InGaZnO4 (amorphous), O atom (bonded to 1 In, 1 Ga and 1 Zn; 3.32 Å from the defect) at an O vacancy holding one H (charge +1; as H on metal; the missing O was bonded to 2 In and 2 Zn; nearest metals Zn at 1.9 Å, In at 2.0 Å, In at 2.4 Å, Zn at 2.5 Å and Zn at 3.8 Å) by DFT-r2SCAN (remark: such values missed their lab check; a learned potential made the glass; the sign means little, as η is near 1) -> ¹⁷O C_Q 3.96 MHz, asymmetry ηQ of the quadrupole coupling tensor 0.92
amorphous 1:2:1 indium-gallium-zinc oxide, O atom (bonded to 2 Ga and 1 Zn; 3.31 Å from the defect) at an O vacancy (charge +2; the missing O was bonded to 1 Ga and 3 Zn; nearest metals Zn at 2.2 Å, Zn at 2.4 Å, Ga at 2.7 Å, Zn at 2.9 Å and In at 3.5 Å) by HSE06 on r²SCAN geometries (remark: such values missed their lab check; a learned potential made the glass) -> ¹⁷O C_Q 4.93 MHz
amorphous 2:1:1 indium-gallium-zinc oxide, O atom (bonded to 3 In and 1 Zn; 3.82 Å from the defect) at an O vacancy holding one H (charge +1; as H on metal; the missing O was bonded to 1 In, 1 Ga and 2 Zn; nearest metals In at 1.9 Å, Zn at 2.0 Å, Zn at 2.1 Å, Ga at 2.2 Å and Ga at 3.6 Å) by HSE06 on r²SCAN geometries (remark: such values missed their lab check; a learned potential made the glass) -> ¹⁷O C_Q -3.35 MHz
amorphous In-Ga-Zn oxide (In:Ga:Zn = 4:2:3), O atom (bonded to 1 In, 1 Ga and 2 Zn; 2.86 Å from the defect) at interstitial H (charge -1; as H on metal; nearest metals In at 2.0 Å, In at 2.0 Å, In at 2.3 Å, Zn at 3.0 Å and Zn at 3.0 Å) by DFT-r2SCAN (remark: such values missed their lab check; a learned potential made the glass; usually not the lowest form at this charge; includes a lasting rearrangement of the glass) -> ¹⁷O C_Q 2.87 MHz, asymmetry ηQ of the quadrupole coupling tensor 0.48
amorphous 10:1:1 indium-gallium-zinc oxide, O atom (bonded to 3 In at 2.06 to 2.18 Å) (the higher in coupling of 2 such), defect-free, quenched sample 1 by r²SCAN with semicore states (remark: such values missed their lab check; a learned potential made the glass) -> ¹⁷O C_Q 5.93 MHz
amorphous ternary oxide containing indium and gallium in a mole ratio of 3 to 1, O atom (bonded to 4 In; 2.67 Å from the defect) at interstitial H (charge -1; as H on metal; nearest metals In at 1.9 Å, In at 2.0 Å, Ga at 2.8 Å, Ga at 3.2 Å and In at 3.4 Å) by HSE06 on r²SCAN geometries (remark: such values missed their lab check; a learned potential made the glass; usually not the lowest form at this charge) -> ¹⁷O C_Q 2.58 MHz
amorphous ternary oxide containing indium and zinc in a mole ratio of 1 to 3, O atom (bonded to 1 In and 3 Zn; 3.09 Å from the defect) at interstitial H (charge -1; as H on metal; nearest metals Zn at 1.6 Å, Zn at 1.9 Å, In at 2.9 Å, Zn at 3.0 Å and Zn at 3.0 Å) by LAK on r²SCAN geometries (remark: such values missed their lab check; a learned potential made the glass; usually not the lowest form at this charge) -> ¹⁷O C_Q 3.19 MHz
amorphous ternary oxide containing indium and gallium in a mole ratio of 1 to 1, O atom (bonded to 3 In and 1 Ga; 2.93 Å from the defect) at interstitial H (charge +1; as a hydroxyl; nearest metals Ga at 2.5 Å, Ga at 2.6 Å, In at 2.7 Å, In at 3.0 Å and In at 3.0 Å) by LAK on r²SCAN geometries (remark: such values missed their lab check; a learned potential made the glass) -> ¹⁷O C_Q 2.94 MHz